Calculated properties

1. NaAgGa2Te4 [I-4], -0.75% biaxial strain in the (001) plane: PBEsol lowest optical phonon frequency at Γ (imaginary shown as negative) 19.93 cm-1
2. Ti2ZrS3Se3 [P3m1]: r²SCAN density of electronic states g(E) within roughly 0.2 eV on either side of the Fermi level 0.134 states/eV per atom
3. PbCdBa [P6_3/mmc]: r²SCAN computed band gap E_g 0.00 eV
4. Li2AgAl3Te6 [P31m]: r²SCAN effective mass of electrons 0.32 m₀
5. Si [C2/m]: HSE06 computed direct band gap 1.147 eV; vs experiment: Si (Fd-3m): smallest direct gap 3.35 eV (298 K, unstrained, E0' transition at zone centre)
6. Al2Fe7 [P-3m1], +1.2% biaxial strain in the (0001) plane: PBEsol lowest optical phonon frequency at Γ (imaginary shown as negative) 130.1 cm-1
7. Mn3CaO6 [R3]: HSE06 ρ 4.632 g/cm³, average distance from each atom to its closest neighbor 1.942 Å, lattice parameter along the a axis 5.058 Å, c-axis length 14.61 Å, ⟨d⟩ from the Ca site to its 6 NNs 2.329 Å
8. Mg2GeZnO4 [Pmm2]: rVV10 (remark: without LO-TO splitting) highest phonon wavenumber at q = 0 (without LO–TO splitting) 581 cm-1
9. Ca3SbBr2Cl [P4/mmm]: r²SCAN+D3(BJ) effective mass of electrons 0.41 m₀
10. NiPSe [P3m1]: LDA enthalpy of formation -0.25 eV atom⁻¹
11. Cu2Ca2Ge2C [C2/m]: r²SCAN d_avg (Cu site to first-shell neighbours) 1.846 Å
12. ScIn3O6 [R-3]: r²SCAN+D3(BJ) enthalpy of formation -2.34 eV atom⁻¹
13. Rb2K2CsF5 [C2/m], -1% uniaxial strain along [001]: PBEsol static relative permittivity 7.7
14. HgCd2MgTe4 [Pm]: BEEF-vdW transverse acoustic velocity v_T in polycrystalline form 1.488 km s⁻¹, Θ_D (elastic) 149.3 K
15. TiSn2S2Se4 [P-3m1], +1.5% biaxial strain in the (0001) plane: CAM-B3LYP computed direct band gap 3.442 eV
16. LaFClI [R3m], +1.5% biaxial strain in the (0001) plane: PET-MAD-S 1.6+D3(BJ) (machine-learned potential) elastic strain energy 2.848 meV atom⁻¹, mean in-plane stress (negative in compression) 1.559 GPa